First-principles data

- hexagonal GaN, interstitial fluorine atom neighboring a vacancy on the gallium sublattice, charge -1, spin 1/2, about C1 symmetry, nucleus: N with 4 Ga at 1.94 to 1.96 Å, 2.93 Å from the atom with the most spin: HSE nitrogen-14 hyperfine interaction tensor eigenvalue closest to zero 2.73 MHz, ¹⁴N A-tensor eigenvalue of intermediate magnitude 2.74 MHz, largest-magnitude principal component of the nitrogen-14 hyperfine interaction 8.39 MHz, core contribution to A$_{iso}$(¹⁴N) -1.74 MHz